anisotropic Eliashberg theory in PBEsol predicts that ZrW2 (Fd-3m) has an anisotropic Eliashberg Tc of 0.0 K. As measured, ZrW2 (Fd-3m) has a superconducting temperature of 2.16 K. anisotropic Eliashberg theory in PBEsol predicts that LaCuSnH (P-3m1) has an anisotropic Eliashberg Tc of 0.1 K. anisotropic Eliashberg theory in PBEsol predicts that CaAcTl2 (Fm-3m) has an anisotropic Eliashberg Tc of 2.2 K. anisotropic Eliashberg theory in PBEsol predicts that CaLa3Sb2 (I4mm) has an anisotropic Eliashberg Tc of 2.2 K. anisotropic Eliashberg theory in PBEsol gives Sc3BN (I4mm) an anisotropic Eliashberg Tc of 9.7 K. anisotropic Eliashberg theory in PBEsol gives YbCd2 (P63/mmc) an anisotropic Eliashberg Tc of 0.0 K. anisotropic Eliashberg theory in PBEsol predicts that SrTaN2 (P63/mmc) has an anisotropic Eliashberg Tc of 9.3 K. anisotropic Eliashberg theory in PBEsol predicts that Sc3AlB (Pm-3m) has an anisotropic Eliashberg Tc of 7.7 K.